Computed values

When alpha-quartz silicon(IV) oxide (under biaxial strain of -1% in the (0001) plane) is calculated with HSE06, the calculated Eg is 7.48 eV. In experiments on unstrained SiO2 (quartz, P3121), the band gap is 9.0 eV (approximate).
When InGaAl2S6 in Cm is calculated with MS2, the calculated Eg is 2.75 eV.
We ran PBEsol on orthorhombic ZrTeSe₅ in Amm2 and found that its calculated Eg is 0.00 eV.
When trigonal AlInN₂ in P3m1 is calculated with GW (G0W0@PBE), the calculated Eg is 1.79 eV. Experimentally, Al0.5In0.5N (alloy, wurtzite, P63mc) has an optical gap of 2.56 eV (film, sputtered on sapphire, degenerate n-type 10^20-10^21 cm-3, Burstein-Moss shifted).
We ran PW91 on wurtzite zinc(II) sulfide in P6₃mc (under biaxial strain of -0.5% in the (0001) plane) and found that its calculated Eg is 2.04 eV. When unstrained ZnS (2H, P63mc) is measured, the band gap is 3.91 eV (2 K, gap at Gamma).
We ran HSE06 on K2Te in Fm-3m (at 1 GPa) and found that its calculated Eg is 2.97 eV.
We ran PBEsol on tetragonal Si₂GeSn in P4̄m2 (uniaxial [001] strain of -1%) and found that its calculated Eg is 0.16 eV.
When orthorhombic AuBa₂SbS₄ in Pmmm is calculated with r2SCAN, the calculated Eg is 0.00 eV.
When trigonal Ga₂InAlO₆ in P3̄m1 (under biaxial strain of +0.5% in the (0001) plane) is calculated with HSE06, the calculated Eg is 3.85 eV.
We ran AM05 on Ru2PtNiGe4 in Pm (-2% uniaxial strain along [100]) and found that its calculated Eg is 0.00 eV.
When InAl2GaSe6 in R3 is calculated with HSE06@PBE, the calculated Eg is 1.13 eV.
When a sheet of SnMoS4 is calculated with LDA, the calculated Eg is 0.00 eV.